First-principles data

## tetragonal NiAu2 intermetallic in I4/mmm, (110) slab, film 6.0 angstroms in thickness
GGA-PBEsol results
mean nearest-neighbor separation: 2.584 Å
film thickness measured between the outermost atomic centers: 4.107 Å
smallest interatomic separation: 2.537 Å

## α-cuprous aluminum tetrabromide, (101) slab, film 5.0 angstroms in thickness
HSE06 hybrid DFT results
mean nearest-neighbor separation: 2.319 Å
film thickness measured between the outermost atomic centers: 3.665 Å
smallest interatomic separation: 2.263 Å

## hexagonal Co4PtNi intermetallic in P6/mmm, (11-20) slab, film 4.0 angstroms in thickness
r2SCAN meta-GGA results
mean nearest-neighbor separation: 2.369 Å
film thickness measured between the outermost atomic centers: 2.059 Å
smallest interatomic separation: 2.311 Å

## orthorhombic Ag3In intermetallic in Pmmn, (001) slab, film 5.1 angstroms in thickness
r2SCAN meta-GGA results
mean nearest-neighbor separation: 2.822 Å
film thickness measured between the outermost atomic centers: 3.033 Å
smallest interatomic separation: 2.816 Å

## Ti2Pt3S5Se5 in Cm, sheet, 1 layer
r2SCAN+D3(BJ) results
mean nearest-neighbor separation: 2.420 Å
distance between the outermost atomic planes: 3.358 Å
unit cell dimension a: 3.563 Å
b-axis lattice constant: 15.18 Å

## monoclinic Ru3Pt2Ag intermetallic in Cm, (010) slab, film 8.1 angstroms in thickness
r2SCAN meta-GGA results
mean nearest-neighbor separation: 2.577 Å
film thickness measured between the outermost atomic centers: 7.253 Å
smallest interatomic separation: 2.443 Å

## orthorhombic titanium platinum germanide TiPtGe2 in Pmc2_1, (010) slab, film 12.9 angstroms in thickness
r2SCAN meta-GGA results
mean nearest-neighbor separation: 2.529 Å
film thickness measured between the outermost atomic centers: 11.15 Å
smallest interatomic separation: 2.446 Å

## In4AlP4Sb in Cm, (11-20) surface, 8.4 Å film
r2SCAN meta-GGA results
mean nearest-neighbor separation: 2.507 Å
film thickness measured between the outermost atomic centers: 7.818 Å
smallest interatomic separation: 2.320 Å

## θ-Al2O3 in C2/m, (100) surface, 22.9 Å film
r2SCAN meta-GGA results
mean nearest-neighbor separation: 1.783 Å
film thickness measured between the outermost atomic centers: 21.04 Å
smallest interatomic separation: 1.744 Å

## orthorhombic GeSi5VW2 in Fmm2, (010) slab, film 6.8 angstroms in thickness
r2SCAN meta-GGA results
mean nearest-neighbor separation: 2.491 Å
film thickness measured between the outermost atomic centers: 4.744 Å
smallest interatomic separation: 2.466 Å

## trigonal FeCo3Ni2 intermetallic in P3m1, (11-20) slab, film 7.4 angstroms in thickness
GGA-PBEsol results
mean nearest-neighbor separation: 2.361 Å
film thickness measured between the outermost atomic centers: 6.233 Å
smallest interatomic separation: 2.325 Å

## Cd2SeTe in Pmn21, (010) surface, 8.9 Å film
r2SCAN meta-GGA results
mean nearest-neighbor separation: 2.677 Å
film thickness measured between the outermost atomic centers: 7.175 Å
smallest interatomic separation: 2.609 Å

## cubic TiMo2Al intermetallic in F-43m, (110) slab, film 8.8 angstroms in thickness
r2SCAN meta-GGA results
mean nearest-neighbor separation: 2.628 Å
film thickness measured between the outermost atomic centers: 6.819 Å
smallest interatomic separation: 2.528 Å

## Zr4NbGa3 in I4/mcm, (101) surface, 4.7 Å film
r2SCAN meta-GGA results
mean nearest-neighbor separation: 2.706 Å
film thickness measured between the outermost atomic centers: 3.398 Å
smallest interatomic separation: 2.452 Å

## orthorhombic hafnium zirconium germanide HfZrGe2 in Pmc2_1, (110) slab, film 9.4 angstroms in thickness
r2SCAN meta-GGA results
mean nearest-neighbor separation: 2.643 Å
film thickness measured between the outermost atomic centers: 8.075 Å
smallest interatomic separation: 2.545 Å

## monoclinic Y2Cu2Ga intermetallic in C2/c, (010) slab, film 10.8 angstroms in thickness
r2SCAN meta-GGA results
mean nearest-neighbor separation: 2.641 Å
film thickness measured between the outermost atomic centers: 9.590 Å
smallest interatomic separation: 2.407 Å

## rhombohedral tin germanide SnGe3 in R-3, (11-20) slab, film 10.3 angstroms in thickness
r2SCAN meta-GGA results
mean nearest-neighbor separation: 2.543 Å
film thickness measured between the outermost atomic centers: 9.606 Å
smallest interatomic separation: 2.465 Å

## monoclinic zirconium titanium silicide Zr2Ti3Si4 in P2_1/c, (010) slab, film 13.5 angstroms in thickness
r2SCAN meta-GGA results
mean nearest-neighbor separation: 2.545 Å
film thickness measured between the outermost atomic centers: 12.47 Å
smallest interatomic separation: 2.406 Å

## orthorhombic digallium pentatelluride in Cmc2_1, ultrathin sheet, 2L
HSE06+D3 results
mean nearest-neighbor separation: 2.658 Å
distance between the outermost atomic planes: 10.91 Å
average interlayer spacing: 6.849 Å

## tetragonal MgW4Ir5 intermetallic in P4/mmm, (110) slab, film 3.9 angstroms in thickness
r2SCAN meta-GGA results
mean nearest-neighbor separation: 2.588 Å
film thickness measured between the outermost atomic centers: 2.246 Å
smallest interatomic separation: 2.526 Å

## InAlCl6 in C2, sheet, 4 layers
HSE06+D3 results
mean nearest-neighbor separation: 2.354 Å
distance between the outermost atomic planes: 20.89 Å
average interlayer spacing: 6.048 Å

## SrPdRuGe2 in I-4m2, (100) surface, 6.3 Å film
r2SCAN meta-GGA results
mean nearest-neighbor separation: 2.578 Å
film thickness measured between the outermost atomic centers: 4.642 Å
smallest interatomic separation: 2.376 Å

## rhombohedral AlCOY in R-3m, (11-20) slab, film 3.4 angstroms in thickness
HSE06 hybrid DFT results
mean nearest-neighbor separation: 1.919 Å
film thickness measured between the outermost atomic centers: 1.760 Å
smallest interatomic separation: 1.765 Å

## rhombohedral Pt3Zn2 intermetallic in R-3m, (10-11) slab, film 7.3 angstroms in thickness
r2SCAN meta-GGA results
mean nearest-neighbor separation: 2.523 Å
film thickness measured between the outermost atomic centers: 6.706 Å
smallest interatomic separation: 2.510 Å